monoclinic CuPt3 (space group C2/m) / HSE06 / density of states N(E) averaged over approximately E_F ± 0.4 eV 0.710 states/eV per atom